First-principles data

Fm-3m TbN(100) on Pm-3m BaSnO3(110) was studied in r²SCAN+rVV10, where its work of separation equals 1.23 J/m^2, its minimum atom–atom distance between film and substrate equals 2.19 angstrom and its interfacial dipole equals -1.16 eV. Within r²SCAN+rVV10 with HSE06 band edges, a WTeS/WSe<sub>2</sub> heterobilayer is found to have a CBO (WTeS − WSe<sub>2</sub>) of -0.839 eV. Within r2SCAN meta-GGA, ZnHf<sub>2</sub>N [P6<sub>3</sub>/mmc, No. 194] is found to have a bulk modulus of 154 GPa. Within r²SCAN+rVV10, ZnC<sub>4</sub>H<sub>2</sub>O<sub>4</sub>·2H<sub>2</sub>O [P2<sub>1</sub>/c, No. 14] is found to have a magnetic moment of 0.0 Bohr magnetons per atom.